Ga3NAs2 [Pmm2], neutral N vacancy, 24-atom cell, from the pure elements by HSE06 (remark: doubtful: it includes the strain energy of another functional's geometry) => energy of formation 1.46 eV
Zr3PdCu2Al3 [P31m], Cu_Al⁰, 27-atom cell, from the pure elements by r2SCAN => energy of formation 1.34 eV
Cu3AsTe4 [I-42m], As_Te⁰, 32-atom cell, from the pure elements by r2SCAN => energy of formation 0.46 eV
NbWMo2Se8 [Cm], neutral Se vacancy (site 4 of 8), 24-atom cell, from the pure elements by HSE06 (remark: doubtful: it includes the strain energy of another functional's geometry) => energy of formation 3.39 eV
KLaTi2O6 [Imm2], K_La⁰, 40-atom cell, from the pure elements by r²SCAN+rVV10 => energy of formation 7.99 eV
Fr2GeP2 [Ibam], Ge_i⁰, 30-atom cell, from the pure elements by r2SCAN => energy of formation 2.08 eV
Ca2Pd3Au [R-3m], H_i⁰, 24-atom cell, from the pure elements by PBEsol => energy of formation -0.04 eV
WSe2 [P-6m2], v_W⁰ (site 2 of 3), 36-atom cell, Se-rich by rVV10 (remark: doubtful) => energy of formation 2.73 eV
PtPd9Au2 [P4/mmm], v_Pd⁰ (site 1 of 4), 24-atom cell, from the pure elements by PBEsol => energy of formation 1.28 eV
In5Al2As4Sb3 [Cm], v_Sb⁰ (next to 1 Al and 3 In), 28-atom cell, from the pure elements by MACE-MPA-0 (machine-learned potential) => energy of formation 1.87 eV
Hf4SSe7 [Pm], Hf_i⁰, 24-atom cell, from the pure elements by r²SCAN+D3(BJ)-ATM (remark: doubtful: it includes the strain energy of another functional's geometry) => energy of formation -0.92 eV
Sc3HfAl8 [Cm], v_Al⁰ (site 2 of 4), 36-atom cell, from the pure elements by PBEsol => energy of formation 2.11 eV
Cs2LiMnH6 [P-3], Mn_i⁰, 30-atom cell, from the pure elements by AM05 => energy of formation 2.10 eV
Ga6PAs4Sb [Cm], v_Ga⁰ (site 1 of 6), 36-atom cell, from the pure elements by PBEsol => energy of formation 2.23 eV
In3GaPAs3 [P1], neutral In-on-P antisite, 32-atom cell, from the pure elements by HSE06 (remark: doubtful: it includes the strain energy of another functional's geometry) => energy of formation 2.84 eV
SnGe4SiN8 [I-4], neutral Si-on-Ge antisite, 28-atom cell, from the pure elements by r2SCAN => energy of formation -2.42 eV
InB5P3As3 [Cm], neutral In-on-As antisite (next to 2 B), 36-atom cell, from the pure elements by TPSS (remark: doubtful: it includes the strain energy of another functional's geometry) => energy of formation 0.99 eV
Ta4MoSi3C8 [P3m1], v_C⁰ (site 4 of 8), 48-atom cell, from the pure elements by r²SCAN+SOC => energy of formation 1.02 eV
TiCr2Mn [F-43m], v_Ti⁰, 32-atom cell, from the pure elements by vdW-DF2 (remark: doubtful: it includes the strain energy of another functional's geometry) => energy of formation 2.15 eV
Mg3S2Se [Cc], v_Mg⁰ (site 3 of 3), 48-atom cell, from the pure elements by MACE-MPA-0 (machine-learned potential) => energy of formation 4.23 eV
YRh2Pt [C2/m], v_Y⁰ (16-fold site), 36-atom cell, from the pure elements by MACE-MPA-0 (machine-learned potential) => energy of formation 4.21 eV
TaWIr6 [P-6m2], neutral H interstitial, 24-atom cell, from the pure elements by LDA (remark: doubtful: it includes the strain energy of another functional's geometry) => energy of formation 0.26 eV
Mg2CdHgTe4 [I-4], Mg_i⁰, 32-atom cell, from the pure elements by PET-OMat-S (machine-learned potential) => energy of formation -0.41 eV
Zr2TiMo3N6 [P312], v_Zr⁰ (site 1 of 2), 36-atom cell, from the pure elements by HSE06 (remark: doubtful: it includes the strain energy of another functional's geometry) => energy of formation 3.41 eV